Simulation summary

compound & symmetry & method & remark & result \\
\hline
CoFe$_{8}$ & I4/mmm, No. 139 & r²SCAN & 38% if the elements aren't told apart & percentage area of the main crystallographic form in the equilibrium habit 23 % \\
Sc3Zn3N & Fd-3m & r²SCAN & - & mass density 5.31 g/cc; energy above the lowest-energy combination of other phases -3 meV per atom; atomisation energy per atom 3.96 eV atom⁻¹; electronic density of states at the Fermi level N(E$_{F}$) 0.41 per eV per atom \\
CaLu2S4 & Pnma & HSE06 & - & computed smallest valence-to-conduction band separation at the same k-point 2.44 eV; computed E$_{g}$ (with SOC) 2.43 eV \\
AlCu$_{2}$Sm & P6$_{3}$/mmc, No. 194 & r²SCAN & - & E$_{f}$ -0.4 eV atom⁻¹ \\